Calculated properties

At the r²SCAN level, BaLa(BO3)2 (space group R-3) shows a (ρλ)_max (worst transport axis) of 95.0 ×10⁻¹⁶ Ω m² and a transport spin polarisation of -100 %.

According to r²SCAN, Ti3RuPd4 (space group P4/mmm) has a (ρλ)_max (worst transport axis) of 26.8 ×10⁻¹⁶ Ω m².

At the r²SCAN level, Ti4Ge2CN (space group P-3m1, #164) shows a (ρλ)_max (worst transport axis) of 22.6 ×10⁻¹⁶ Ω m².

According to r²SCAN, Ca6Ga5 (space group Immm, #71) has a (ρλ)_max (worst transport axis) of 24.1 ×10⁻¹⁶ Ω m².